Task: estimate the r2SCAN+rVV10 result for a sheet of Ag2WSe4.
Answer: ionization potential 5.31 eV